{"formula": "elementary step HCOOH* → HCOO* + H* on PF3-covered Rh(111) with 3.0 preadsorbed PF3 per nm²", "case": "lateral cell area: 1.01 nm²", "xc": "harmonic transition-state theory on r2SCAN+rVV10//rev-vdW-DF2", "remark": "the same calculation in rev-vdW-DF2 missed its lab check on clean surfaces' barriers; any barrier to entering the layer is left out; the slab's lower magnetic state isn't used", "log10 of the reactive sticking coefficient at 300 °C, neglecting site blocking by the layer": 0.0}
{"formula": "elementary step MoOCl3* → MoOCl2* + Cl* on C2H5-covered Mo(110) with 3.6 preadsorbed C2H5 per nm²", "case": "lateral cell area: 1.12 nm²", "xc": "harmonic transition-state theory on RPBE//rev-vdW-DF2", "remark": "the layer rearranges into a higher form than its reference, and a lower one may exist; may be too fast, as any rise to the separated fragments isn't counted; further bonds break past the saddle", "log10 of the reactive sticking coefficient at 300 °C, neglecting site blocking by the layer": 0.0}
{"formula": "the reaction Ir(EtCp)(cod)* → Ir(cod)* + (EtCp)* on Ir(211) precovered with 5.5 H per nm²", "case": "1.82 nm² cell, cod: 1,5-cyclooctadiene", "xc": "harmonic transition-state theory on r2SCAN+rVV10//rev-vdW-DF2", "remark": "the same calculation in rev-vdW-DF2 missed its lab check on clean surfaces' barriers; the barrier may be far too high, as the path may not begin at the reactant's lowest pose; any barrier to entering the layer is left out; DFT didn't follow the whole path; may be too fast, as any rise to the separated fragments isn't counted", "log10 of the reactive sticking coefficient at 300 °C, neglecting site blocking by the layer": 0.0}
{"formula": "reaction Ru(dmbd)(CO)3* → Ru(CH3C(CH)C(CH2)CH3)(CO)3* + H* on Ru(10-15) precovered with 11.8 H per nm²", "case": "1.69 nm² cell, dmbd: 2,3-dimethylbutadiene", "xc": "harmonic transition-state theory on rev-vdW-DF2", "remark": "this method missed its lab check on clean surfaces' barriers; may be too fast, as any rise to the separated fragments isn't counted", "log10 of the reactive sticking coefficient at 300 °C, neglecting site blocking by the layer": 0.0}